{"formula": "tetragonal Ca4BiTe2I", "sg": "I4/mmm", "case": "neutral I_Ca center (next to 2 Bi, 2 I and 2 Te), calculated in a cell of 32 atoms", "xc": "r2SCAN", "remark": "doubtful", "total spin magnetic moment of the cell [μ_B]": 0.410, "max. atomic spin moment ms [μ_B]": 0.105}
{"formula": "SrCa2TeO6", "sg": "R-3", "case": "neutral Sr vacancy, 40-atom cell", "xc": "LDA", "total spin magnetic moment of the cell [μ_B]": 0.002, "max. atomic spin moment ms [μ_B]": 0.000}
{"formula": "hexagonal gallium(III) sulfide", "sg": "P61", "case": "C_S center (site 3 of 3), 1-in-18 replacement", "xc": "LDA", "total spin magnetic moment of the cell [μ_B]": 2, "max. atomic spin moment ms [μ_B]": 1.637}
{"formula": "orthorhombic antiperovskite Ba3SiO", "case": "neutral Cu_i center, calculated in a cell of 40 atoms", "xc": "BEEF-vdW", "remark": "doubtful", "total spin magnetic moment of the cell [μ_B]": 0.002, "max. atomic spin moment ms [μ_B]": 0.000}
{"formula": "monoclinic TiGe3O8", "sg": "P2/m", "case": "neutral V_Ti center, calculated in a cell of 48 atoms", "xc": "PBEsol", "remark": "doubtful: the moment doesn't fit the electron count, so bands are partly filled on this k-mesh", "total spin magnetic moment of the cell [μ_B]": 2.666, "max. atomic spin moment ms [μ_B]": 0.370}
{"formula": "TeO3", "sg": "R-3c", "case": "Li substituting for Te, 1 in 8", "xc": "PBEsol", "total spin magnetic moment of the cell [μ_B]": 5, "max. atomic spin moment ms [μ_B]": 0.580}
{"formula": "rhombohedral CaIn2PbBr6", "sg": "R3", "case": "neutral V_Br center (site 1 of 2), calculated in a cell of 30 atoms", "xc": "rVV10", "total spin magnetic moment of the cell [μ_B]": 1, "max. atomic spin moment ms [μ_B]": 0.323}
{"formula": "1T-platinum disulfide", "case": "Fe_Pt center, 1-in-9 replacement", "xc": "LDA", "remark": "doubtful: the moment doesn't fit the electron count, so bands are partly filled on this k-mesh", "total spin magnetic moment of the cell [μ_B]": 1.47, "max. atomic spin moment ms [μ_B]": 1.195}
{"formula": "half-Heusler TiPtGe", "sg": "F-43m", "case": "Re_Ge center, 1-in-8 replacement", "xc": "AM05", "total spin magnetic moment of the cell [μ_B]": 0.977, "max. atomic spin moment ms [μ_B]": 0.380}
{"formula": "tetragonal Cs3MnI5", "sg": "I4/mcm", "case": "Ra_Cs center (10-fold site), 1-in-12 replacement", "xc": "r2SCAN", "total spin magnetic moment of the cell [μ_B]": 19, "max. atomic spin moment ms [μ_B]": 4.408}
{"formula": "MgH6Cu3O6Cl2", "sg": "P-3m1", "case": "neutral Cu vacancy, 36-atom cell", "xc": "PBEsol+SOC", "total spin magnetic moment of the cell [μ_B]": 2.904, "max. atomic spin moment ms [μ_B]": 0.556, "largest magnitude of the atomic orbital moment μL [μ_B]": 0.051}
{"formula": "Cu2ZnGeTe4", "sg": "I-4", "case": "Nb substituting for Ge, 1 in 4", "xc": "WC", "remark": "doubtful: the moment doesn't fit the electron count, so bands are partly filled on this k-mesh", "total spin magnetic moment of the cell [μ_B]": 0.709, "max. atomic spin moment ms [μ_B]": 0.541}
{"formula": "rhombohedral Y2Sc4InN7", "sg": "R-3m", "case": "neutral V_Sc center (site 2 of 2), calculated in a cell of 42 atoms", "xc": "r2SCAN", "remark": "doubtful: the moment doesn't fit the electron count, so bands are partly filled on this k-mesh", "total spin magnetic moment of the cell [μ_B]": 1.625, "max. atomic spin moment ms [μ_B]": 0.241}
{"formula": "monoclinic ordered CaBr1.5Cl0.5", "sg": "Pm", "case": "Cu_Ca center (next to 5 Br and 1 Cl), 1-in-8 replacement", "xc": "r2SCAN", "total spin magnetic moment of the cell [μ_B]": 0.998, "max. atomic spin moment ms [μ_B]": 0.527}
{"formula": "Sr3CaFe4O12", "sg": "Amm2", "case": "neutral Sr vacancy (site 1 of 3), 40-atom cell", "xc": "r²SCAN+rVV10", "remark": "doubtful", "total spin magnetic moment of the cell [μ_B]": 30.65}
{"formula": "CuZn2AlS4", "sg": "I-42m", "case": "Ti substituting for Al, 1 in 5", "xc": "PBEsol", "total spin magnetic moment of the cell [μ_B]": 1, "max. atomic spin moment ms [μ_B]": 0.744}
{"formula": "rhombohedral NiBi2PtO6", "sg": "R3", "case": "neutral V_O center (2-fold site), calculated in a cell of 30 atoms", "xc": "r2SCAN", "total spin magnetic moment of the cell [μ_B]": 6, "max. atomic spin moment ms [μ_B]": 1.624}
{"formula": "MgBi2Te4", "case": "Sn_Bi center in a sheet, 1-in-8 replacement", "xc": "HSE06", "remark": "doubtful", "total spin magnetic moment of the cell [μ_B]": 0.500, "max. atomic spin moment ms [μ_B]": 0.091}
{"formula": "orthorhombic TiClI2", "sg": "Ama2", "case": "neutral V_Cl center, calculated in a cell of 32 atoms", "xc": "HSE06+D3(BJ)", "remark": "doubtful: the run may have ended in a false, metastable or unconverged electronic or spin state", "total spin magnetic moment of the cell [μ_B]": 5, "max. atomic spin moment ms [μ_B]": 0.958}
{"formula": "tetragonal CrPd14Ag", "sg": "P4/mmm", "case": "neutral V_Pd center (site 1 of 5), calculated in a cell of 32 atoms", "xc": "HSEsol", "remark": "doubtful", "total spin magnetic moment of the cell [μ_B]": 0.994}
{"formula": "triclinic VNCl4", "sg": "P-1", "case": "O_N center, 1-in-6 replacement", "xc": "optB88-vdW", "total spin magnetic moment of the cell [μ_B]": 1, "max. atomic spin moment ms [μ_B]": 1.011}
{"formula": "rocksalt strontium oxide", "sg": "Fm-3m", "case": "As_O center, 1-in-16 replacement", "xc": "PBEsol+D3(BJ)", "remark": "doubtful", "total spin magnetic moment of the cell [μ_B]": 1}
{"formula": "orthorhombic ordered Cd0.875Zn0.125S", "sg": "Imm2", "case": "neutral V_Cd center (site 2 of 4), calculated in a cell of 32 atoms", "xc": "r²SCAN+D4", "remark": "doubtful: the moment doesn't fit the electron count, so bands are partly filled on this k-mesh", "total spin magnetic moment of the cell [μ_B]": 1.675, "max. atomic spin moment ms [μ_B]": 0.170}
{"formula": "triclinic CuZn2WO6", "sg": "P1", "case": "neutral V_Zn center (5-fold site), calculated in a cell of 30 atoms", "xc": "r2SCAN", "total spin magnetic moment of the cell [μ_B]": 1, "max. atomic spin moment ms [μ_B]": 0.669}